First-principles data

PBE+D3(BJ) gives WMoS4 (P-6m2) (+1% biaxial strain in the (0001) plane) a lowest optical phonon at the zone centre (negative if imaginary) of 33.56 cm⁻¹, a mean electronic relative permittivity of 12.30 and a long-wavelength refractive index (mean over directions) of 3.507.
EAM (force field) gives orthorhombic Co2Fe3Ti (No. 65) ((010)-plane biaxial strain: -1%) an energy relative to the unstrained cell of 2.470 meV/atom and a mean in-plane stress, positive in tension of -3.339 GPa.
PBE+D3 predicts that tetragonal BiAsO4 (No. 82) has a calculated smallest direct gap of 3.417 eV.
DFT-PBE gives monoclinic Al4In4As7Sb (No. 6) ((001)-plane biaxial strain: -1%) a longest distance from In to its first shell of neighbours of 2.805 Å and a strain normal to the (001) plane of 0.989 %.
PET-OMAD-S (machine-learned potential) gives Mg2AuAg (Fm-3m) (+1.5% biaxial strain in the (111) plane) an energy relative to the unstrained cell of 3.945 meV/atom and a mean in-plane stress, positive in tension of 2.364 GPa.
DFT-PBE gives gamma-MoC (No. 187) (at 3 GPa) a resistivity times mean free path, ρλ (in the basal plane) of 15.48 10⁻¹⁶ Ω m² and a resistivity times mean free path, ρλ (along c) of 18.90 10⁻¹⁶ Ω m².
PET-OMat-S (machine-learned potential) predicts that cubic TaCa3O4 (No. 221) (cell parameters taken from Ca3VO4) has a shear modulus (Hill average) of 60.02 GPa, a Young's modulus (Hill average) of 147.5 GPa, an elastic constant C11 of 200.7 GPa, an elastic constant C12 of 35.37 GPa, an elastic constant C44 of 48.33 GPa and a Poisson's ratio (Hill average) of 0.228.
SevenNet-l3i5 (machine-learned potential) predicts that cubic Pb2RuLi (No. 225) has a lowest optical phonon at the zone centre (negative if imaginary) of -39.33 cm⁻¹.
DFT-PBEsol predicts that Li4AsH (I41/a) (-2.25% uniaxial strain along [001]) has a lattice constant a of 5.372 Å, a lattice constant c of 12.21 Å, a density of 1.955 g/cm³, a mean distance to the nearest neighbour of 1.975 Å, a shortest distance from H to its first shell of neighbours of 1.867 Å and a longest distance from H to its first shell of neighbours of 1.867 Å.
SevenNet-l3i5 (machine-learned potential) predicts that orthorhombic AuLa (No. 63) (at 1 GPa) (remark: without LO-TO splitting) has a highest zone-center phonon frequency of 106 cm-1.
SevenNet-l3i5 (machine-learned potential) predicts that MnS (P63/mmc) (+3.38% shear strain between [1-100] and [0001]) has an energy relative to the unstrained cell of 1.715 meV/atom and a shear stress of 0.964 GPa.
SevenNet-l3i5 (machine-learned potential) predicts that orthorhombic Ni6NbTa (No. 25) ((100)-plane biaxial strain: +0.75%) has an energy relative to the unstrained cell of 1.329 meV/atom and a mean in-plane stress, positive in tension of 2.266 GPa.